First-principles data

## Me3SiNMe2 on the clean TiC(100) surface, coverage 0.82 × 10¹⁴ cm⁻², molecular state
r2SCAN+rVV10 results
shortest bond from adsorbate N to surface Ti: 2.56 Å
largest change in Si-N bond length on adsorption: 0.062 Å
largest change in C-N bond length on adsorption: 0.028 Å